DFT results

Within r²SCAN+rVV10, CsPbBr2Cl (Cmcm) is found to have an energy of formation of -1.59 eV/atom.
SrAs2Se4 (P1) was studied in r²SCAN+rVV10, where its energy of formation equals -0.71 eV/atom.